Computed values

In₃Al₂AsSb₄ (space group C2) by HISS => computed band gap Eg 1.33 eV